First-principles data

harmonic transition-state theory on r2SCAN+rVV10//rev-vdW-DF2 predicts that C2H5* dissociation into CH3* and CH2* on Mo(110) (remark: the same calculation in rev-vdW-DF2 missed its lab check on barriers) has a log10 of the forward rate constant in s⁻¹ at 200 °C of 0.5, a log10 of the forward rate constant in s⁻¹ at 300 °C of 2.9, a log10 of the forward rate constant in s⁻¹ at 400 °C of 4.6 and a log10 of the backward rate constant in site⁻¹ s⁻¹ at 300 °C and unit coverages of -3.6.
harmonic transition-state theory on rev-vdW-DF2 gives cyclo[C(O)CH2CHCHCHCHCHCH]* → cyclo[C(O)CHCHCHCHCHCHCH]* + H* on Cu(111) (remark: this method missed its lab check on barriers) a log10 of the forward rate constant in s⁻¹ at 200 °C of 3.3, a log10 of the forward rate constant in s⁻¹ at 300 °C of 5.1, a log10 of the forward rate constant in s⁻¹ at 400 °C of 6.4, a log10 of the backward rate constant in site⁻¹ s⁻¹ at 300 °C and unit coverages of 5.7 and a log10 of the fraction of gas-phase collisions with the surface that lead to reaction at 300 °C of -3.2.
harmonic transition-state theory on RPBE//rev-vdW-DF2 predicts that CCC(C)CCHC(C)O(ads) → CCC(C)CCHCO(ads) + C(ads) on Ru(10-11) has a log10 of the forward rate constant in s⁻¹ at 200 °C of 3.7, a log10 of the forward rate constant in s⁻¹ at 300 °C of 5.4, a log10 of the forward rate constant in s⁻¹ at 400 °C of 6.6 and a log10 of the backward rate constant in site⁻¹ s⁻¹ at 300 °C and unit coverages of 4.0.
harmonic transition-state theory on optB88-vdW//rev-vdW-DF2 predicts that dissociation of adsorbed AlH3Br into AlH2Br* and H* on Al-terminated Al3Ti(110) (remark: the same calculation in rev-vdW-DF2 missed its lab check on barriers) has a log10 of the forward rate constant in s⁻¹ at 200 °C of 12.5, a log10 of the forward rate constant in s⁻¹ at 300 °C of 12.7, a log10 of the forward rate constant in s⁻¹ at 400 °C of 12.8 and a log10 of the backward rate constant in site⁻¹ s⁻¹ at 300 °C and unit coverages of 12.0.
harmonic transition-state theory on optB88-vdW//rev-vdW-DF2 gives Ta(NH2)I3* → Ta(NH2)I2* + I* on the N-terminated ε-TaN(10-11) surface (remark: the same calculation in rev-vdW-DF2 missed its lab check on barriers; further bonds break past the saddle) a log10 of the forward rate constant in s⁻¹ at 200 °C of 11.9, a log10 of the forward rate constant in s⁻¹ at 300 °C of 12.0, a log10 of the forward rate constant in s⁻¹ at 400 °C of 12.0 and a log10 of the backward rate constant in site⁻¹ s⁻¹ at 300 °C and unit coverages of 7.0.
harmonic transition-state theory on RPBE//rev-vdW-DF2 predicts that the reaction Al(Me-amd)* → Al* + Me-amd* on Ir(111) (Me-amd: N,N'-dimethylacetamidinate) has a log10 of the forward rate constant in s⁻¹ at 200 °C of -8.1, a log10 of the forward rate constant in s⁻¹ at 300 °C of -5.0, a log10 of the forward rate constant in s⁻¹ at 400 °C of -2.8 and a log10 of the backward rate constant in site⁻¹ s⁻¹ at 300 °C and unit coverages of 8.7.
harmonic transition-state theory on RPBE//rev-vdW-DF2 gives the reaction Mo(N(CH3)2)4* → Mo(CH3NCH2)(N(CH3)2)3* + H* on Si-terminated tetragonal MoSi2(112) precovered with 15.7 Si per nm² (surface cell area 1.65 nm²) (remark: the surface itself rearranges; the layer rearranges into a lower form than its reference; an adsorbed state may be short-lived; the barrier may be too high, as the path starts above the reactants' lowest state; the search may have missed a lower arrangement of the layer; the layer is metastable; may be too fast, as any rise to the separated fragments isn't counted) a log10 of the forward rate constant in s⁻¹ at 200 °C of 1.2, a log10 of the forward rate constant in s⁻¹ at 300 °C of 3.2 and a log10 of the forward rate constant in s⁻¹ at 400 °C of 4.7.
harmonic transition-state theory on optB88-vdW//rev-vdW-DF2 predicts that the reaction CHCCH* → CHC* + CH* on Si-terminated CoSi2(111) (remark: the same calculation in rev-vdW-DF2 missed its lab check on barriers) has a log10 of the forward rate constant in s⁻¹ at 200 °C of -0.7, a log10 of the forward rate constant in s⁻¹ at 300 °C of 1.6, a log10 of the forward rate constant in s⁻¹ at 400 °C of 3.3 and a log10 of the backward rate constant in site⁻¹ s⁻¹ at 300 °C and unit coverages of 10.0.
harmonic transition-state theory on r2SCAN+rVV10//rev-vdW-DF2 predicts that the reaction Rh(acac)(CO)2* + H* → Rh(CO)2* + Hacac* on Rh(111) precovered with 5.1 H per nm² (1.57 nm² cell, Hacac: acetylacetone (enol), acac: acetylacetonate) (remark: the same calculation in rev-vdW-DF2 missed its lab check on clean surfaces' barriers; the barrier may be too low, as DFT didn't follow the whole path; DFT didn't follow the whole path; the slab's lower magnetic state isn't used; may be too fast, as any rise to the separated fragments isn't counted) has a log10 of the forward rate constant in s⁻¹ at 200 °C, per site at unit coverages of -3.1, a log10 of the forward rate constant in s⁻¹ at 300 °C, per site at unit coverages of -0.3 and a log10 of the forward rate constant in s⁻¹ at 400 °C, per site at unit coverages of 1.7.
harmonic transition-state theory on r2SCAN+rVV10//rev-vdW-DF2 gives the reaction Al(CH3)(Cp)* → Al(CH3)* + (Cp)* on Al/Ni-terminated NiAl(110) (remark: the same calculation in rev-vdW-DF2 missed its lab check on barriers; the saddle is mainly another motion than the bond's breaking) a log10 of the forward rate constant in s⁻¹ at 200 °C of 11.5, a log10 of the forward rate constant in s⁻¹ at 300 °C of 11.5, a log10 of the forward rate constant in s⁻¹ at 400 °C of 11.5 and a log10 of the backward rate constant in site⁻¹ s⁻¹ at 300 °C and unit coverages of 8.7.
harmonic transition-state theory on r2SCAN+rVV10//rev-vdW-DF2 predicts that CH3CH2CH3(ads) → CH3CH2CH2(ads) + H(ads) on Si-terminated IrSi(011) (axes b < a < c) (remark: the same calculation in rev-vdW-DF2 missed its lab check on barriers) has a log10 of the forward rate constant in s⁻¹ at 200 °C of 3.1, a log10 of the forward rate constant in s⁻¹ at 300 °C of 4.6, a log10 of the forward rate constant in s⁻¹ at 400 °C of 5.6, a log10 of the backward rate constant in site⁻¹ s⁻¹ at 300 °C and unit coverages of -0.6 and a log10 of the fraction of gas-phase collisions with the surface that lead to reaction at 300 °C of -7.2.
harmonic transition-state theory on optB88-vdW//rev-vdW-DF2 predicts that the surface reaction CH3N(CH2)CH2CH(CH3)O* → CH3CH(O)CH2N(CH2)CH2* + H* on the Ni-terminated δ-Ni2Si(100) surface (axes b < a < c) (remark: the same calculation in rev-vdW-DF2 missed its lab check on barriers) has a log10 of the forward rate constant in s⁻¹ at 200 °C of 6.3, a log10 of the forward rate constant in s⁻¹ at 300 °C of 7.5, a log10 of the forward rate constant in s⁻¹ at 400 °C of 8.3 and a log10 of the backward rate constant in site⁻¹ s⁻¹ at 300 °C and unit coverages of 7.9.
harmonic transition-state theory on optB88-vdW//rev-vdW-DF2 gives the reaction AlH(CH3)2Br* + TiBr3* → Ti(CH3)Br3* + AlH(CH3)Br* on Al-terminated γ-TiAl(110) (remark: the same calculation in rev-vdW-DF2 missed its lab check on barriers; a bond is so stretched that an adsorbate may be little more than its pieces; the path may rise further; the barrier may be far too high, as the path may not begin at the reactant's lowest pose; only an estimate, as no saddle converged) a log10 of the forward rate constant in s⁻¹ at 200 °C, per site at unit coverages of 7.5, a log10 of the forward rate constant in s⁻¹ at 300 °C, per site at unit coverages of 8.2 and a log10 of the forward rate constant in s⁻¹ at 400 °C, per site at unit coverages of 8.7.
harmonic transition-state theory on RPBE//rev-vdW-DF2 predicts that the elementary step Mo(NH)(OH)* → Mo(NH)* + OH* on the Mo/N termination of β-Mo2N(001) (remark: the program warned about an electronic state) has a log10 of the forward rate constant in s⁻¹ at 200 °C of -2.7, a log10 of the forward rate constant in s⁻¹ at 300 °C of 0.1, a log10 of the forward rate constant in s⁻¹ at 400 °C of 2.0 and a log10 of the backward rate constant in site⁻¹ s⁻¹ at 300 °C and unit coverages of 11.8.
harmonic transition-state theory on RPBE//rev-vdW-DF2 predicts that the reaction SiBr* + H* → HBr* + Si* on Si-terminated C49-TiSi2(021) (axes a < c < b) has a log10 of the forward rate constant in s⁻¹ at 200 °C, per site at unit coverages of -2.8, a log10 of the forward rate constant in s⁻¹ at 300 °C, per site at unit coverages of 0.0, a log10 of the forward rate constant in s⁻¹ at 400 °C, per site at unit coverages of 2.0 and a log10 of the backward rate constant in site⁻¹ s⁻¹ at 300 °C and unit coverages of 11.4.
harmonic transition-state theory on optB88-vdW//rev-vdW-DF2 gives the elementary step NH3* → NH2* + H* at the Al/Ir-terminated (110) surface of IrAl (remark: the same calculation in rev-vdW-DF2 missed its lab check on barriers) a log10 of the forward rate constant in s⁻¹ at 200 °C of 4.1, a log10 of the forward rate constant in s⁻¹ at 300 °C of 5.6, a log10 of the forward rate constant in s⁻¹ at 400 °C of 6.6, a log10 of the backward rate constant in site⁻¹ s⁻¹ at 300 °C and unit coverages of 2.9 and a log10 of the fraction of gas-phase collisions with the surface that lead to reaction at 300 °C of -2.9.
harmonic transition-state theory on optB88-vdW//rev-vdW-DF2 gives the reaction Cu(acac)2* → Cu(CH3C(O)CHC(CH2)O)(acac)* + H* on Al-terminated θ-CuAl2(001) precovered with 5.5 C2H5 per nm² (1.83 nm² cell, acac: acetylacetonate) (remark: the same calculation in rev-vdW-DF2 missed its lab check on clean surfaces' barriers; the surface itself rearranges; it may split as it lands; the layer rearranges into a higher form than its reference, and a lower one may exist; may be too fast, as any rise to the separated fragments isn't counted) a log10 of the forward rate constant in s⁻¹ at 200 °C of -1.1, a log10 of the forward rate constant in s⁻¹ at 300 °C of 0.6 and a log10 of the forward rate constant in s⁻¹ at 400 °C of 1.8.